Calculated properties

O vacancy in the vicinity of the a-InGaZnO$_{4}$/a-SiO$_{2}$ interface, in the amorphous InGaZnO$_{4}$, 1.2 Å away from interface 2
functional: HISS
remark: one site in one model; a metastable level in HSE06; the same calculation in HSE06 missed its lab check
transition level above valence band of amorphous InGaZnO4 (+1/0): 2.29 eV

underdense amorphous InGaZnO$_{4}$ of density 4.75 g/cm³, O atom (bonded to 2 In and 1 Ga; to 2 In, 1 Ga and 1 Zn without the defect; 3.18 Å from the defect) at an O vacancy holding two H (charge 0; as two H on metals; the missing O was bonded to 1 In and 3 Zn; nearest metals Zn at 1.9 Å, In at 2.0 Å, Zn at 2.1 Å, Zn at 2.9 Å and Zn at 3.1 Å)
functional: LAK on r2SCAN geometries
remark: such values missed their lab check; a learned potential made the glass
quadrupole coupling C_Q of ¹⁷O: 4.54 MHz

non-crystalline In–Ga–Zn oxide with [In]:[Ga]:[Zn] = 1:2:1, In atom (neighbours O at 2.07, 2.09, 2.11, 2.15 and 2.34 Å; nearest metal Ga at 3.10 Å; 6.45 Å from the defect) at an O vacancy holding one H (charge 0; as H on metal; the missing O was bonded to 1 In and 2 Ga; nearest metals Ga at 1.9 Å, Ga at 1.9 Å, Zn at 3.0 Å, Ga at 3.1 Å and Ga at 3.2 Å)
functional: LAK on r2SCAN geometries
remark: not checked against measurements; a learned potential made the glass; the isotropic part lacks core polarization; this form is never the stable one in HSE06
isotropic ¹¹⁵In hyperfine coupling: 146 MHz
principal ¹¹⁵In hyperfine value (smallest in size): 128 MHz
principal ¹¹⁵In hyperfine value (middle in size): 130 MHz
principal ¹¹⁵In hyperfine value (largest in size): 179 MHz

clean (0001) facet of Co, reaction Ru(EtCp)2 → Ru(EtCp)* + EtCp* (Ru(EtCp)2 = bis(ethylcyclopentadienyl)ruthenium) at a full inhibitor layer of acetic acid (bound by AcOH → C2H3O2* + ½ H2; 6.8 per nm²), less one molecule per cell,, 1.47 nm² of surface per supercell
functional: r2SCAN+rVV10
remark: not checked against measurements; from a constrained structure, not a true saddle; the inhibitors move aside, over an unknown barrier
transition-state energy (relative to the separated reactants): 4.01 eV
activation barrier (from the adsorbed state): 4.39 eV
shift of the transition-state energy by the inhibitor (inhibited less uninhibited surface, each at its best site): 4.62 eV

non-crystalline In–Ga–Zn oxide with [In]:[Ga]:[Zn] = 10:1:1, Ga atom (neighbours O at 1.85, 1.87, 1.88, 2.01 and 2.09 Å; nearest metal In at 3.21 Å), no defects, quench #4
functional: r2SCAN ΔSCF
remark: not checked against measurements; a learned potential made the glass
core-level Ga 2p binding-energy shift (relative to its element's mean in the defect-free film): 0.04 eV

diamond cubic Si [Fd-3m], interstitial C next to interstitial N, charge -1, Cs symmetry, atom: the defect's N, with 3 Si as neighbours
functional: r2SCAN
single-atom (Einstein) wavenumber (stiffest axis, with all other atoms held): 962 cm-1
single-atom (Einstein) wavenumber (middle axis, with all other atoms held): 627 cm-1
single-atom (Einstein) wavenumber (softest axis, with all other atoms held): 281 cm-1

R-stacked bilayer H-MoTe$_{2}$ along the AbA BcB → AbA CaC sliding path, 2 GPa pressure applied perpendicular to the layers, first letter is the lowest site, anion sites in capitals
functional: optB86b-vdW
remark: not checked against measurements; sensitive to the choice of valence shells
energy of a shear domain wall (Frenkel-Kontorova model): 1.241 eV/nm
energy of a tensile domain wall (Frenkel-Kontorova model): 1.988 eV/nm
width of a tensile domain wall (Frenkel-Kontorova model): 3.86 nm

OH/NH-terminated β-Si$_{3}$N$_{4}$(0001) (6.0 and 6.0 nm⁻², respectively), ordered monolayer of the silanetriol C6H8O3Si (O-H* + R-Si(OH)3 → O-Si(OH)2R* + H2O, R = phenyl), 2 molecules/nm², 1 per cell
functional: rev-vdW-DF2
remark: this kind of calculation missed its lab check; such tilts were far too large; the silanes aren't cross-linked
tilt of the tails from the surface normal: 59 degrees

PbCl(H$_{2}$O)$_{3}$⁺ (aq), distorted seesaw, singlet
functional: ωB97M-V/SMD//B3LYP-D4 with no outer waters
Wiberg bond order from Pb to Cl: 0.65
lowest Wiberg bond order from Pb to water: 0.20
highest Wiberg bond order from Pb to water: 0.26

Ca and Zr co-doped wurtzite GaN (12.5% and 12.5% of cation sites, respectively), zero stress, one Ga$_{36}$Ca$_{6}$Zr$_{6}$N$_{48}$ special quasirandom structure (SQS)
functional: r2SCAN+rVV10
mean Bader charge of Ga: 1.64 e
mean Bader charge of Zr: 2.29 e
mean Bader charge of Ca: 1.45 e
mean Bader charge of N: -1.69 e

Ta substituting for one Rh atom in the first layer of the Rh(100) surface
functional: BEEF-vdW on rescaled rev-vdW-DF2 geometries
remark: the same calculation in rev-vdW-DF2 missed its lab check on pure metals
substitution energy (Ta taken from solid Ta, Rh returned to solid Rh): -1.25 eV
segregation energy (from the like site 3.7 Å deep, negative if this site is favored): 0.63 eV

vitreous Ta$_{3}$N$_{5}$, reaction Ta-N + H2O → Ta-OH + H-N of one molecule with one Ta-N bond, attack on the Ta of one TaN6 unit, at a 1.93 Å bond selected for a low-lying TS and product, leaving N shared by 2 Ta at an angle of 145°
functional: r2SCAN on r2SCAN+rVV10 geometries
remark: barely checked against measurements; a learned potential made the glass; other bonds change too; probably about 0.2 eV too low, to judge by coupled cluster on molecules; the search is unsure in glasses with a metal; the attacked bond doesn't fully break
transition-state energy (relative to the free gas and the empty glass): -0.14 eV

the gas-phase dissociative electron attachment e⁻ + SF3Cl → SF2Cl⁻ + F
functional: CCSD(T)//ωB97X-D3(BJ)
remark: not checked against measurements
thermochemical threshold energy at 0 K: 0.24 eV

dried a-SiO$_{2}$ with strained, exposed Si atoms and 1.4 free OH groups per nm², C atom (in C5H9O2; bonded to 3 H and C; one of 3 alike) of reacted tBuCOOH (split into C5H9O2 (on Si) and H (on O)), coverage 0.69 × 10¹⁴ cm⁻²
functional: r2SCAN+rVV10
remark: one small patch, and a learned potential made the glass; the surface is metastable, as it has a lower form; other products may be lower
bond length C-H: 1.09 Å
bond length C-C: 1.53 Å
height above the adsorbate-free surface's top heavy atom: 2.4 Å

clean (110) facet of W, reaction [S]* + Hf(NMe2)4 → NMe2* + [S]Hf(NMe2)3* (Hf(NMe2)4 = tetrakis(dimethylamido)hafnium) at a full inhibitor layer of butanethiol (bound by BuSH → C4H9* + S* + ½ H2; 2.7 per nm²), 1.48 nm² of surface per supercell
functional: r2SCAN+rVV10
remark: not checked against measurements; from a constrained structure, not a true saddle
transition-state energy (relative to the separated reactants): 0.29 eV
activation barrier (from the adsorbed state): 1.19 eV

homogeneous gas reaction in which Rh(CH$_{2}$CHCH$_{2}$)(CO) oxidatively adds CH$_{3}$CH$_{2}$I to afford Rh(CH$_{2}$CHCH$_{2}$)(C$_{2}$H$_{5}$)I(CO)
functional: transition-state theory with Eckart tunneling on ωB97M-V//ωB97X-D3(BJ)
remark: this method missed its lab check on rates; overstated, as the saddle lies below the reactants; may be far slower at low pressure; backside and radical paths weren't searched
log10 of the reaction probability per collision (100 °C, high-pressure limit): -2.6
log10 of the reaction probability per collision (200 °C, high-pressure limit): -3.4
log10 of the reaction probability per collision (300 °C, high-pressure limit): -3.9
log10 of the reaction probability per collision (400 °C, high-pressure limit): -4.2

gaseous Mo(NtBu)2H⁺, cation of: bis(tert-butylimido)hydridomolybdenum
functional: ωB97M-V//ωB97X-D3(BJ)
ground-state spin multiplicity: 1

gas-phase dissociative electron attachment e⁻ + GeMe2(SiH3) → GeMe2 + SiH3⁻
functional: r2SCAN-D4//ωB97X-D3(BJ)
remark: not checked against measurements; a structure keeps a stray imaginary mode
thermochemical threshold energy at 0 K: 0.72 eV

cluster of 3 Pt atoms on the bare monoclinic HfO$_{2}$(-111) surface, lowest-energy 3D or upright configuration
functional: r2SCAN+rVV10
shortest Pt-Pt distance within the cluster: 2.42 Å
shortest distance to a surface O atom: 2.10 Å
net Bader charge on the cluster: -0.20 e
net Hirshfeld spin moment on the cluster: 0.0 μB
adhesion energy against the free cluster frozen in this shape (positive if bound): 5.28 eV

Ir(111): SiHOC(CF$_{3}$)(CHC(CF$_{3}$)(O))* -> SiOC(CF$_{3}$)(CHC(CF$_{3}$)(O))* + H*
functional: optB88-vdW//rev-vdW-DF2
remark: not checked against measurements
reaction energy (each species adsorbed separately): 0.02 eV

gaseous CHI2, name: diiodomethyl radical
functional: binary-encounter-Bethe (BEB) theory on Hartree-Fock orbitals with an ωB97M-V threshold
remark: not checked against measurements
peak total electron-impact ionization cross section: 12.6 Å²
electron energy at the peak of the ionization cross section: 57 eV

tetragonal (P42/nmc) HfO$_{2}$:Y with Y at a cation-site fraction of 6.25% and compensating V_O at an O-site fraction of 1.56%, in-plane lattice fixed to the polar phase's (001) plane at -2% biaxial strain, most stable orientation of this phase, one Hf$_{30}$Y$_{2}$O$_{63}$ special quasirandom structure
functional: r2SCAN
remark: the same calculation in r2SCAN+rVV10 missed its lab check
mean static permittivity (at fixed strain): 47.1
static permittivity normal to the film (at fixed strain, with its fourfold axis in the film's plane): 60.3
lowest principal static permittivity (at fixed strain): 19.9
middle principal static permittivity (at fixed strain): 45.2
highest principal static permittivity (at fixed strain): 76.4

an intermediate of the gas-phase reaction RuCp2 + Si(NH2)4 → Ru(NH2)Cp + Si(NH2)3(cyclo[CHCHCHCHCH]), singlet, with both the old and the new bonds; second reactant: a molecular model of an amino group; surface modeled: silicon nitride
functional: ωB97X-D3(BJ)
entropy at 298 K and 1 bar relative to the separated reactants: -183.6 J/(mol K)
Ru-N distance (additional bond between the two reactants): 2.11 Å
Ru-N Mayer bond order (additional bond between the two reactants): 0.54
total Hirshfeld charge on the first reactant's atoms: 0.05 e

reaction Ti(C2H5)CpCl2* → Ti(C2H4)CpCl2* + H* on Al-terminated γ-TiAl(110)
functional: RPBE//rev-vdW-DF2
remark: this method puts whole depositions too far uphill
reaction energy (each species adsorbed separately): 0.26 eV